{"compound": "Fe–Hf pair (neutral atoms, isolated)", "system": "lowest electronic state found, head-on collision, vs. center-of-mass energy", "method": "scalar-relativistic LDA", "remark": "not checked against measurements; lacks spin-orbit coupling, which matters here", "distance of closest approach at 1 eV [Å]": 1.474, "distance of closest approach at 3 eV [Å]": 1.439, "distance of closest approach at 10 eV [Å]": 1.352, "distance of closest approach at 30 eV [Å]": 1.218, "distance of closest approach at 100 eV [Å]": 1.022}
{"compound": "bare Mo(110) surface", "system": "reaction MoCl5 → MoCl4* + Cl* at a full inhibitor layer of pyridine (bound by pyridine → C5H4N* + ½ H2; 4.6 per nm²), less one molecule per cell,, surface cell area 1.54 nm², p = 10 Pa", "method": "transition-state theory on r2SCAN+rVV10", "remark": "not checked against measurements; an upper limit; the adsorbed precursor is ionized, so this holds only at about one per cell; with estimated vibrations", "base-10 logarithm of the per-site net rate in s⁻¹ at 250 °C, assuming no competing reactions": 4.1, "base-10 logarithm of the per-site net rate in s⁻¹ at 400 °C, assuming no competing reactions": 4.1, "base-10 logarithm of the per-site net rate in s⁻¹ at 550 °C, assuming no competing reactions": 4.0}
{"compound": "amorphous InGaZnO4 with a low mass density of 5.53 g cm⁻³", "system": "O atom (bonded to 2 In, 1 Ga and 1 Zn; 2.52 Å from the defect) at an O vacancy (charge 0; the missing O was bonded to 2 In, 1 Ga and 1 Zn; nearest metals Zn at 1.5 Å, Ga at 1.6 Å, In at 2.3 Å, In at 2.6 Å and Zn at 3.8 Å)", "method": "r2SCAN meta-GGA", "remark": "such values missed their lab check; a learned potential made the glass", "¹⁷O QCC (C_Q) [MHz]": 4.04, "asymmetry parameter η of the electric field gradient tensor": 0.45}
{"compound": "amorphous In-Ga-Zn oxide (In:Ga:Zn = 1:2:1)", "system": "H atom (neighbours Ga at 1.58 Å (which has 3 O), Ga at 1.98 Å (4 O); nearest O at 2.35 and 2.54 Å) at an O vacancy holding one H (charge -1; as H on metal; the missing O was bonded to 3 Ga; nearest metals Ga at 1.4 Å, Zn at 2.0 Å, Ga at 2.3 Å, Zn at 3.0 Å and Ga at 3.2 Å)", "method": "LAK on r2SCAN geometries", "remark": "such values missed their lab check, which had only other elements; a learned potential made the glass; metals trap two of the electrons, and in HSE06 such forms are almost never as stable as charge +1", "NQCC C_Q for ²H [MHz]": 0.074, "asymmetry parameter η of the electric field gradient tensor": 0.31}
{"compound": "CH2CH adsorbed on Ru(0001) with a precoverage of 9.8 CH nm⁻²", "system": "A = 1.02 nm²", "method": "optB88-vdW//rev-vdW-DF2", "remark": "the same calculation in rev-vdW-DF2 missed its lab check on clean surfaces", "energy of formation from CH4(g) and H2(g) [eV]": 1.59, "change in adsorption energy relative to the clean surface (positive = weaker binding) [eV]": 0.27}
{"compound": "β-N4Si3", "system": "Zn replacing Si, lowest-energy configuration for each charge state", "method": "r2SCAN meta-GGA", "remark": "the supercell may bias an open shell's anisotropy; not checked against measurements", "P_min (q = 0), lowest principal value of the elastic dipole tensor Pij (P > 0 for expansion) [eV]": 10.6, "P2 (q = 0), elastic dipole tensor eigenvalue with P1 ≤ P2 ≤ P3 (positive for expansion) [eV]": 11.6, "elastic dipole tensor, max. principal value (q = 0, > 0 for expansion) [eV]": 17.5}
{"compound": "hexagonal La2O3", "space_group": "P-3m1", "system": "vacancy of O, charge -1, spin 1/2, on the O site with 6 La at a mean 2.73 Å, about C3v symmetry, nucleus: La with 7 O at 2.31 to 2.76 Å, 3.86 Å from the atom with the most spin, mean of 3 alike", "method": "PBEsol on HSE06 geometries", "remark": "hardly checked against measurements for such a metal; this charge is never the stable one; the defect's images may have set the spin's place; the orbital term is left out, and may be large; the isotropic part lacks core polarization", "isotropic part of the ¹³⁹La hyperfine tensor [MHz]": 13.9, "b(¹³⁹La) (A∥ = a_iso + 2b) [MHz]": -0.33}
{"compound": "electron-impact cracking of RuBr2 gas to RuBr⁺ + Br + 2e⁻", "method": "r2SCAN-D4//ωB97X-D3(BJ)", "remark": "not checked against measurements", "0 K thermochemical threshold energy [eV]": 11.57}
{"compound": "Ga-Zn-O in the amorphous phase (Ga:Zn at. ratio 1:2)", "system": "O atom (neighbours Zn at 1.86 Å (which has 3 O), Ga at 1.87 Å (4 O), Ga at 1.97 Å (4 O); 2.21 Å from the defect) at an O vacancy (charge +2; the missing O was bonded to 1 Ga and 3 Zn; nearest metals Ga at 2.1 Å, Zn at 2.2 Å, Zn at 2.4 Å, Zn at 3.1 Å and Zn at 3.1 Å)", "method": "LAK ΔSCF on r2SCAN geometries", "remark": "not checked against measurements; a learned potential made the glass; without the cell's charged background, about 0.2 eV higher per unit of positive charge", "XPS chemical shift ΔEb of the O 1s level relative to its mean in the defect-free film [eV]": 0.63}
{"compound": "amorphous Ta2O5 with 4.7 OH/nm²", "system": "reaction O-H* + Ru(EtCp)2 → O-Ru(EtCp)* + EtCpH (Ru(EtCp)2 = bis(ethylcyclopentadienyl)ruthenium) at a full inhibitor layer of bis(dimethylamino)dimethylsilane (bound by SiMe2(NMe2)2 + H* → SiC4H12N* + C2H7N; 3.1 per nm²), supercell area of 1.27 nm²", "method": "rev-vdW-DF2//r2SCAN+rVV10", "remark": "not checked against measurements; from a constrained structure, not a true saddle; one patch of a glass that a learned potential made; the slab has a lower form", "ETS − E(separated reactants) [eV]": 6.04, "activation barrier from the adsorbed state [eV]": 6.59, "inhibitor-induced shift in transition-state energy (inhibited minus uninhibited surface, each at its best site) [eV]": 5.77}
{"compound": "amorphous In-Ga-Zn oxide (In:Ga:Zn = 2:1:1)", "system": "O atom (bonded to 4 In; 3.77 Å from the defect) at interstitial H (charge +1; as a hydroxyl; nearest metals Zn at 2.4 Å, Ga at 2.5 Å, In at 2.6 Å, In at 2.7 Å and In at 2.7 Å)", "method": "HSE06 on r2SCAN geometries", "remark": "such values missed their lab check; a learned potential made the glass", "¹⁷O QCC (C_Q) [MHz]": -2.70}
{"compound": "single Sr adatom on free-standing pristine graphene", "method": "RPBE on r2SCAN+rVV10 geometries", "remark": "the same calculation in r2SCAN+rVV10 missed its lab check; may not be converged", "E_bind at the most favourable binding site, free-atom reference, positive when bound [eV]": 0.36, "transition-state energy for penetration relative to the free atom [eV]": 11.71}
{"compound": "gas-phase ligand exchange between Ni(TMEDA)Cl2 and SiH2Cl2 to give NiH(TMEDA)Cl and SiHCl3", "system": "tmeda: tetramethylethylenediamine", "method": "ωB97X-D3(BJ)", "transition-state entropy relative to the separated reactants at 298 K and 1 bar for the triplet pathway [J/(mol K)]": -191.6, "ZPE correction to ΔH‡ (triplet surface, relative to separated reactants) [kJ/mol]": 7.1}
{"compound": "O diffusion along the coherent interface of Rh(111) with Ru(0001)", "system": "near-coincidence match 1:1, rotated through 0°, Ru layer strained in plane by -0.6% and -0.6%", "method": "DFT (PBEsol)", "remark": "the same calculation in r2SCAN missed its lab check; an idealized interface", "energy of substitutional O relative to the lowest-energy O configuration there [eV]": 0.00, "energy penalty for interstitial occupancy by O relative to its most stable state there [eV]": 0.05}
{"compound": "Se–Mo pair (neutral atoms, isolated)", "system": "best candidate found for the electronic ground state", "method": "scalar-relativistic r2SCAN", "energy spacing of the two most stable electronic configurations identified at an interatomic distance of 0.3 Å [eV]": 0.86, "energy spacing of the two most stable electronic configurations identified at an interatomic distance of 0.45 Å [eV]": 0.35, "energy spacing of the two most stable electronic configurations identified at an interatomic distance of 0.5 Å [eV]": 0.60, "energy spacing of the two most stable electronic configurations identified at an interatomic distance of 0.6 Å [eV]": 0.72, "energy spacing of the two most stable electronic configurations identified at an interatomic distance of 0.7 Å [eV]": 0.86, "energy spacing of the two most stable electronic configurations identified at an interatomic distance of 0.8 Å [eV]": 0.54}
{"compound": "surface reaction cyclo[CH2CH2CH2CHCH](ads) → cyclo[CH2CH2CHCHCH](ads) + H(ads) on Al3Sc(111) with mixed Al/Sc termination", "method": "optB88-vdW//rev-vdW-DF2", "remark": "the same calculation in rev-vdW-DF2 missed its lab check", "forward barrier Ea,fwd, referenced to the adsorbed reactant [eV]": 0.66, "Ea,app (from the gas-phase reactant) [eV]": -0.20}
{"compound": "In-Zn-O in the amorphous phase (In:Zn at. ratio 1:3)", "system": "O atom (neighbours Zn at 2.03 Å (which has 5 O), In at 2.04 Å (5 O), Zn at 2.05 Å (4 O), Zn at 2.11 Å (4 O); 2.87 Å from the defect) at interstitial H (charge -1; as H on metal; nearest metals Zn at 1.7 Å, Zn at 1.8 Å, In at 2.7 Å, Zn at 2.7 Å and Zn at 2.9 Å)", "method": "LAK ΔSCF on r2SCAN geometries", "remark": "not checked against measurements; a learned potential made the glass; usually not the lowest form at this charge; without the cell's charged background, about 0.2 eV higher per unit of positive charge", "XPS chemical shift ΔEb of the O 1s level relative to its mean in the defect-free film [eV]": 0.11}
{"compound": "4H-CSi", "space_group": "No. 186", "system": "Pd replacing Si, at the h site of Si, total magnetic moment 3 μ_B for q = -1 and 2 μ_B for q = -2", "method": "HISS", "remark": "such values missed their lab check", "vertical luminescence energy for conduction-band electron capture, initial defect charge -1 [eV]": 0.54, "optical ionization energy (vertical) for electron detrapping from charge -2 [eV]": 1.12, "vertical emission energy for radiative hole capture at charge state -2 [eV]": 2.56, "vertical photoionization energy for hole emission from charge state -1 [eV]": 3.14}
{"compound": "AlBr2I adsorbed on Al-terminated Al3Ta(110)", "method": "rev-vdW-DF2", "remark": "this method missed its lab check on binding energies", "adsorption free energy in the harmonic approximation at 200 °C and 10 Pa [eV]": -1.16, "adsorption free energy in the harmonic approximation at 300 °C and 10 Pa [eV]": -0.89, "adsorption free energy in the harmonic approximation at 400 °C and 10 Pa [eV]": -0.62}
{"compound": "gas-phase formation of SiHI2OCHO and H2 from SiH2I2 and HCOOH by protonolysis", "method": "ωB97X-D3(BJ)", "r_Si–O (new bond in product 1) [Å]": 1.67, "Si–O Mayer bond order in the first product (new bond)": 1.13, "charge on Si in the first product from Hirshfeld population analysis [e]": 0.32, "H–H bond distance (new bond, second product) [Å]": 0.76, "Mayer bond order of the newly formed hydrogen–hydrogen bond in the second product": 1.00}
{"compound": "amorphous In-Zn oxide (In:Zn = 1:5)", "system": "O atom (bonded to 1 In and 3 Zn; 3.26 Å from the defect) at an O vacancy (charge 0; the missing O was bonded to 1 In and 4 Zn; nearest metals Zn at 1.7 Å, Zn at 1.7 Å, In at 2.3 Å, Zn at 2.3 Å and Zn at 2.4 Å)", "method": "r2SCAN meta-GGA", "remark": "not checked against measurements; a learned potential made the glass; it may ionize in a larger cell; with the core hole its sign may differ", "initial-state oxygen 1s core-electron binding energy minus its mean value in the film without defects [eV]": 0.52, "initial-state chemical shift of the O 1s XPS binding energy from the same atom's defect-free value [eV]": -0.27}
{"compound": "W interstitial impurity inside a free-standing trigonal-prismatic (2H) WTe2 monolayer", "method": "HSE06 hybrid DFT", "remark": "not checked against measurements", "binding energy of the free neutral atom to the sheet (positive if bound) [eV]": 5.32}
{"compound": "BHN(C(CH3)(NCH(CH3)2))(CH(CH3)2) adsorbate on the (111) face of copper", "method": "rev-vdW-DF2", "minimum bond length from adsorbed-species boron to surface copper [Å]": 2.08, "minimum bond length from adsorbed-species hydrogen to surface copper [Å]": 1.69, "minimum bond length from adsorbed-species nitrogen to surface copper [Å]": 2.07, "intramolecular B–H bond length of the adsorbed species [Å]": 1.28, "intramolecular B–N bond length of the adsorbed species [Å]": 1.46, "maximum N-C bond length within the adsorbate [Å]": 1.51}
{"compound": "a-In–Ga–Zn–O with cation ratio In:Ga:Zn = 1:3:2", "system": "O atom (of those within 4 Å) whose 1s level changes most at an O vacancy (charge +2)", "method": "r2SCAN with a full core hole", "remark": "such values missed their lab check; a learned potential made the glass; some sites include a lasting rearrangement of the glass", "average K-edge X-ray absorption threshold of the 3 oxygen sites bound to 1 In, 2 Ga and 1 Zn, taken where the cross section reaches 0.25 Mb with 1 eV broadening and calibration against the measured peak of ZnO [eV]": 532.47, "E_centroid (O K-edge XAS, 528–548 eV, 1 eV broadening, calibrated to expt. ZnO peak, avg. of 16 sites) [eV]": 538.56, "O K-edge absorption centroid (528–548 eV, 1 eV broadening, calibrated to the measured ZnO peak, minimum over 16 sites) [eV]": 538.17, "O K-edge absorption centroid (528–548 eV, 1 eV broadening, calibrated to the measured ZnO peak, maximum over 16 sites) [eV]": 538.88, "O K-edge NEXAFS centroid variability between sites (1 SD, n = 16) [eV]": 0.23, "mean O K-edge absorption centroid energy of the 5 O atoms bonded to 2 Ga and 1 Zn (window 528–548 eV, broadening 1 eV, energy scale calibrated to the measured peak of ZnO) [eV]": 538.55}